Relaxed structures from a DFT study of these cases:
- atomic F on the Ir(100) surface; 1.7 F atoms/nm²
- subsurface interstitial F under the Ir(100) surface; 1.7 F atoms/nm²
- inward diffusion of F at the Ir(100) surface; 1.7 F atoms/nm²
- the transition state for diffusion of F into the Ir(100) surface; 1.7 F atoms/nm²

They can include metastable forms, forms that only their symmetry keeps from distorting, and reference structures, such as a clean host or a free molecule. Many lattices were held, and may come from another functional. Learned potentials proposed many of the starting structures, and made any amorphous part.

A slab (1 F and 48 Ir atoms), relaxed in rev-vdW-DF2 with the first 16 atoms held:
49
Lattice="7.7231 0 0 0 7.7231 0 0 0 23.2" pbc="T T F"
Ir 1.931 0 5.5
Ir 5.792 0 5.5
Ir 0 1.931 5.5
Ir 3.862 1.931 5.5
Ir 1.931 3.862 5.5
Ir 5.792 3.862 5.5
Ir 0 5.792 5.5
Ir 3.862 5.792 5.5
Ir 0 0 7.431
Ir 3.862 0 7.431
Ir 1.931 1.931 7.431
Ir 5.792 1.931 7.431
Ir 0 3.862 7.431
Ir 3.862 3.862 7.431
Ir 1.931 5.792 7.431
Ir 5.792 5.792 7.431
Ir 1.93 0 9.353
Ir 5.793 0 9.353
Ir 0 1.93 9.353
Ir 3.862 1.929 9.354
Ir 1.93 3.861 9.354
Ir 5.794 3.861 9.354
Ir 0 5.793 9.353
Ir 3.862 5.793 9.354
Ir 0 0 11.293
Ir 1.932 1.93 11.289
Ir 5.792 1.93 11.289
Ir 0.002 3.861 11.288
Ir 3.862 3.861 11.286
Ir 1.931 5.792 11.289
Ir 5.794 5.791 11.289
Ir 3.862 7.722 11.289
Ir 1.941 0 13.221
Ir 5.783 0.001 13.221
Ir 0 1.94 13.221
Ir 3.862 1.95 13.248
Ir 1.95 3.862 13.247
Ir 5.774 3.862 13.248
Ir 0 5.783 13.221
Ir 3.862 5.773 13.247
Ir 0.001 0 15.048
Ir 3.862 0 15.057
Ir 1.909 1.909 15.055
Ir 5.815 1.909 15.056
Ir 0 3.862 15.056
Ir 3.862 3.862 15.135
Ir 1.909 5.815 15.055
Ir 5.815 5.815 15.055
F 3.85 3.877 17.084

A slab (1 F and 48 Ir atoms), relaxed in rev-vdW-DF2 with the first 16 atoms held:
49
Lattice="7.7231 0 0 0 7.7231 0 0 0 23.2" pbc="T T F"
Ir 1.931 0 5.5
Ir 5.792 0 5.5
Ir 0 1.931 5.5
Ir 3.862 1.931 5.5
Ir 1.931 3.862 5.5
Ir 5.792 3.862 5.5
Ir 0 5.792 5.5
Ir 3.862 5.792 5.5
Ir 0 0 7.431
Ir 3.862 0 7.431
Ir 1.931 1.931 7.431
Ir 5.792 1.931 7.431
Ir 0 3.862 7.431
Ir 3.862 3.862 7.431
Ir 1.931 5.792 7.431
Ir 5.792 5.792 7.431
Ir 1.931 3.862 9.35
Ir 3.862 5.792 9.35
Ir 1.931 0.002 9.354
Ir 5.793 0.001 9.355
Ir 0 1.93 9.355
Ir 3.862 1.928 9.354
Ir 5.795 3.861 9.354
Ir 7.721 5.792 9.354
Ir 1.934 1.935 11.287
Ir 5.791 1.933 11.289
Ir 0.005 3.864 11.287
Ir 3.862 3.862 11.288
Ir 1.931 5.792 11.288
Ir 5.788 5.79 11.287
Ir 0.002 7.721 11.29
Ir 3.859 7.719 11.287
Ir 0.003 1.933 13.215
Ir 3.852 1.948 13.234
Ir 1.931 3.861 13.242
Ir 5.776 3.872 13.234
Ir 0.018 5.782 13.234
Ir 3.862 5.792 13.241
Ir 1.942 7.706 13.234
Ir 5.79 7.721 13.215
Ir 3.875 0.014 15.051
Ir 7.706 0.017 15.051
Ir 1.918 1.916 15.051
Ir 5.811 1.913 15.05
Ir 3.918 3.806 15.107
Ir 7.71 3.847 15.051
Ir 1.876 5.848 15.107
Ir 5.807 5.805 15.051
F 2.9 4.83 16.682

A slab (1 F and 48 Ir atoms), relaxed in rev-vdW-DF2 with the first 16 atoms held:
49
Lattice="7.7231 0 0 0 7.7231 0 0 0 23.2" pbc="T T F"
Ir 1.931 0 5.5
Ir 5.792 0 5.5
Ir 0 1.931 5.5
Ir 3.862 1.931 5.5
Ir 1.931 3.862 5.5
Ir 5.792 3.862 5.5
Ir 0 5.792 5.5
Ir 3.862 5.792 5.5
Ir 0 0 7.431
Ir 3.862 0 7.431
Ir 1.931 1.931 7.431
Ir 5.792 1.931 7.431
Ir 0 3.862 7.431
Ir 3.862 3.862 7.431
Ir 1.931 5.792 7.431
Ir 5.792 5.792 7.431
Ir 1.931 0.002 9.351
Ir 5.793 0.002 9.352
Ir 0 1.931 9.352
Ir 3.862 1.93 9.361
Ir 1.929 3.861 9.352
Ir 5.794 3.861 9.352
Ir 0 5.795 9.353
Ir 3.862 5.797 9.382
Ir 3.862 0.022 11.265
Ir 1.931 1.932 11.292
Ir 5.793 1.932 11.292
Ir 3.862 3.84 11.295
Ir 0 3.853 11.273
Ir 1.908 5.78 11.271
Ir 5.815 5.78 11.272
Ir 0 7.722 11.287
F 3.86 5.95 13.014
Ir 0 5.765 13.14
Ir 1.877 0.021 13.236
Ir 5.846 0.021 13.236
Ir 3.862 1.866 13.196
Ir 0 1.966 13.222
Ir 1.964 3.842 13.247
Ir 5.759 3.842 13.248
Ir 3.861 4.942 14.881
Ir 2 1.925 15.1
Ir 5.723 1.925 15.1
Ir 0 3.835 15.071
Ir 3.862 7.624 15.104
Ir 0 0.273 15.179
Ir 1.57 5.918 15.204
Ir 6.152 5.919 15.203
Ir 3.862 3.02 16.243

A slab (1 F and 48 Ir atoms), relaxed in rev-vdW-DF2 with the first 16 atoms held:
49
Lattice="7.7231 0 0 0 7.7231 0 0 0 23.2" pbc="T T F"
Ir 1.931 0 5.5
Ir 5.792 0 5.5
Ir 0 1.931 5.5
Ir 3.862 1.931 5.5
Ir 1.931 3.862 5.5
Ir 5.792 3.862 5.5
Ir 0 5.792 5.5
Ir 3.862 5.792 5.5
Ir 0 0 7.431
Ir 3.862 0 7.431
Ir 1.931 1.931 7.431
Ir 5.792 1.931 7.431
Ir 0 3.862 7.431
Ir 3.862 3.862 7.431
Ir 1.931 5.792 7.431
Ir 5.792 5.792 7.431
Ir 3.822 1.936 9.331
Ir 5.788 3.901 9.331
Ir 0.005 5.753 9.331
Ir 1.97 7.718 9.331
Ir 5.797 0.005 9.382
Ir 7.718 1.926 9.382
Ir 1.923 3.853 9.38
Ir 3.87 5.801 9.38
Ir 5.627 2.096 11.141
Ir 0.165 7.558 11.141
Ir 3.826 3.897 11.336
Ir 1.966 5.757 11.336
Ir 3.879 0.011 11.359
Ir 1.913 1.919 11.359
Ir 7.712 3.843 11.359
Ir 5.803 5.81 11.358
F 6.756 0.964 12.399
Ir 1.896 0.028 13.272
Ir 3.895 1.901 13.272
Ir 5.821 3.827 13.271
Ir 1.958 3.889 13.278
Ir 3.833 5.765 13.279
Ir 7.693 5.827 13.272
Ir 0.178 2.11 13.697
Ir 5.613 7.545 13.702
Ir 3.875 3.847 15.134
Ir 1.915 5.806 15.134
Ir 5.765 1.96 15.188
Ir 0.028 7.696 15.188
Ir 2.104 1.959 15.282
Ir 0.029 4.034 15.283
Ir 5.764 5.617 15.283
Ir 3.686 7.693 15.285

A slab (1 F and 48 Ir atoms), relaxed in rev-vdW-DF2 with the first 16 atoms held:
49
Lattice="7.7231 0 0 0 7.7231 0 0 0 23.2" pbc="T T F"
Ir 1.931 0 5.5
Ir 5.792 0 5.5
Ir 0 1.931 5.5
Ir 3.862 1.931 5.5
Ir 1.931 3.862 5.5
Ir 5.792 3.862 5.5
Ir 0 5.792 5.5
Ir 3.862 5.792 5.5
Ir 0 0 7.431
Ir 3.862 0 7.431
Ir 1.931 1.931 7.431
Ir 5.792 1.931 7.431
Ir 0 3.862 7.431
Ir 3.862 3.862 7.431
Ir 1.931 5.792 7.431
Ir 5.792 5.792 7.431
Ir 1.934 0 9.348
Ir 5.789 0 9.348
Ir 1.935 3.862 9.348
Ir 5.789 3.862 9.348
Ir 0 5.792 9.348
Ir 0 1.931 9.352
Ir 3.862 1.931 9.357
Ir 3.862 5.793 9.376
Ir 1.917 1.931 11.276
Ir 5.807 1.931 11.276
Ir 0 3.886 11.263
Ir 3.861 3.864 11.288
Ir 1.947 5.792 11.308
Ir 5.777 5.792 11.308
Ir 0 7.699 11.263
Ir 3.862 7.72 11.289
Ir 1.928 0.018 13.197
Ir 5.797 0.019 13.197
Ir 0 1.93 13.217
Ir 3.862 1.93 13.19
Ir 1.926 3.843 13.196
Ir 5.798 3.842 13.196
Ir 0.001 5.793 13.207
F 3.87 5.789 13.618
Ir 0.001 0.072 15.1
Ir 3.861 0.099 15.091
Ir 1.931 1.931 15.056
Ir 5.793 1.93 15.057
Ir 0.001 3.791 15.101
Ir 3.861 3.763 15.09
Ir 2.053 5.791 15.065
Ir 5.677 5.791 15.065
Ir 0.003 5.794 16.574

A slab (1 F and 48 Ir atoms), relaxed in rev-vdW-DF2 with the first 16 atoms held:
49
Lattice="7.7231 0 0 0 7.7231 0 0 0 23.2" pbc="T T F"
Ir 1.931 0 5.5
Ir 5.792 0 5.5
Ir 0 1.931 5.5
Ir 3.862 1.931 5.5
Ir 1.931 3.862 5.5
Ir 5.792 3.862 5.5
Ir 0 5.792 5.5
Ir 3.862 5.792 5.5
Ir 0 0 7.431
Ir 3.862 0 7.431
Ir 1.931 1.931 7.431
Ir 5.792 1.931 7.431
Ir 0 3.862 7.431
Ir 3.862 3.862 7.431
Ir 1.931 5.792 7.431
Ir 5.792 5.792 7.431
Ir 1.937 0.001 9.345
Ir 5.786 0.001 9.345
Ir 1.935 3.86 9.349
Ir 5.788 3.86 9.349
Ir 0 1.931 9.355
Ir 3.861 1.933 9.358
Ir 0 5.792 9.351
Ir 3.862 5.79 9.37
Ir 1.915 1.933 11.278
Ir 5.808 1.933 11.278
Ir 0 3.883 11.257
Ir 3.862 3.876 11.292
Ir 1.955 5.792 11.314
Ir 5.768 5.792 11.314
Ir 0 7.699 11.253
Ir 3.861 7.72 11.284
Ir 0 1.933 13.181
Ir 3.862 1.938 13.247
Ir 1.982 3.878 13.214
Ir 5.742 3.878 13.215
Ir 0 5.775 13.187
Ir 1.944 7.716 13.172
Ir 5.779 7.716 13.172
Ir 3.861 7.565 14.916
Ir 1.901 1.896 15.027
Ir 5.822 1.896 15.028
Ir 3.861 3.901 15.049
Ir 1.991 5.801 15.037
Ir 5.731 5.8 15.036
Ir 0 0.062 15.093
Ir 0 3.787 15.093
Ir 7.722 5.788 16.611
F 3.855 4.07 17.009

A slab (1 F and 48 Ir atoms), relaxed in rev-vdW-DF2 with the first 16 atoms held:
49
Lattice="7.7231 0 0 0 7.7231 0 0 0 23.2" pbc="T T F"
Ir 1.931 0 5.5
Ir 5.792 0 5.5
Ir 0 1.931 5.5
Ir 3.862 1.931 5.5
Ir 1.931 3.862 5.5
Ir 5.792 3.862 5.5
Ir 0 5.792 5.5
Ir 3.862 5.792 5.5
Ir 0 0 7.431
Ir 3.862 0 7.431
Ir 1.931 1.931 7.431
Ir 5.792 1.931 7.431
Ir 0 3.862 7.431
Ir 3.862 3.862 7.431
Ir 1.931 5.792 7.431
Ir 5.792 5.792 7.431
Ir 5.787 0.003 9.345
Ir 5.787 3.859 9.345
Ir 1.934 -0.001 9.351
Ir 0.003 1.931 9.355
Ir 3.86 1.931 9.357
Ir 1.935 3.862 9.351
Ir 3.858 5.792 9.38
Ir 7.718 5.792 9.356
Ir 3.859 0.015 11.278
Ir 1.91 1.931 11.288
Ir 5.811 1.931 11.268
Ir 3.858 3.846 11.278
Ir 0.004 3.883 11.268
Ir 1.95 5.792 11.32
Ir 5.808 5.792 11.274
Ir 0.004 7.701 11.268
Ir 5.812 0.059 13.203
Ir 3.845 1.929 13.23
Ir 7.716 1.93 13.223
Ir 5.811 3.802 13.204
Ir 1.937 3.874 13.209
Ir 7.707 5.792 13.216
Ir 1.937 7.709 13.209
F 4.245 5.795 13.317
Ir 3.817 3.869 15.042
Ir 3.815 7.715 15.044
Ir 0.023 0.062 15.117
Ir 1.93 1.931 15.053
Ir 5.786 1.93 15.068
Ir 0.021 3.798 15.118
Ir 1.966 5.792 15.11
Ir 5.64 5.793 15.059
Ir 7.56 5.791 16.617

A slab (1 F and 48 Ir atoms), relaxed in rev-vdW-DF2 with the first 16 atoms held:
49
Lattice="7.7231 0 0 0 7.7231 0 0 0 23.2" pbc="T T F"
Ir 1.931 0 5.5
Ir 5.792 0 5.5
Ir 0 1.931 5.5
Ir 3.862 1.931 5.5
Ir 1.931 3.862 5.5
Ir 5.792 3.862 5.5
Ir 0 5.792 5.5
Ir 3.862 5.792 5.5
Ir 0 0 7.431
Ir 3.862 0 7.431
Ir 1.931 1.931 7.431
Ir 5.792 1.931 7.431
Ir 0 3.862 7.431
Ir 3.862 3.862 7.431
Ir 1.931 5.792 7.431
Ir 5.792 5.792 7.431
Ir 1.936 0.002 9.347
Ir 5.788 0.002 9.348
Ir 1.934 3.861 9.349
Ir 5.785 3.863 9.343
Ir 0 1.931 9.355
Ir 3.862 1.931 9.357
Ir 3.864 5.792 9.371
Ir 7.722 5.793 9.352
Ir 1.917 1.933 11.272
Ir 5.806 1.937 11.275
Ir 3.861 3.876 11.294
Ir 7.716 3.885 11.256
Ir 1.953 5.791 11.312
Ir 5.769 5.792 11.32
Ir 0 7.7 11.256
Ir 3.865 7.714 11.287
Ir 0.005 1.932 13.185
Ir 3.874 1.941 13.233
Ir 1.966 3.868 13.189
Ir 5.776 3.873 13.206
Ir 7.717 5.781 13.203
Ir 1.949 7.721 13.169
Ir 5.781 7.698 13.191
Ir 3.862 7.601 14.921
Ir 1.915 1.916 15.029
Ir 5.819 1.912 15.02
Ir 3.82 3.892 15
Ir 2.08 5.79 15.015
Ir 0.002 0.075 15.088
Ir 7.717 3.797 15.097
Ir 5.797 5.857 15.116
Ir 0.202 5.8 16.612
F 4.773 4.737 16.691
